Computed values

L12 zirconium trialuminide (Pm-3m), r2SCAN structure / HSE06 + Boltzmann transport with a constant relaxation time (remark: the same calculation in r2SCAN missed its lab check on Hall coefficients for a constant mean free path) / ordinary weak-field Hall coefficient at 295 K (negative if electron-like) -2.12 ×10⁻¹⁰ m³/C
reaction Al(Me-amd)(CH3)2* → Al(CH3)2* + Me-amd* on Rh(111), Me-amd: N,N'-dimethylacetamidinate / harmonic transition-state theory on rev-vdW-DF2 (remark: this method missed its lab check on barriers) / log10 of the forward rate constant in s⁻¹ (200 °C) 10.3 / log10 of the forward rate constant in s⁻¹ (300 °C) 10.9 / log10 of the forward rate constant in s⁻¹ (400 °C) 11.3 / log10 of the backward rate constant in s⁻¹ (300 °C, per site at unit coverages) 9.4 / log10 of the reaction probability per collision from the gas (300 °C) 0.0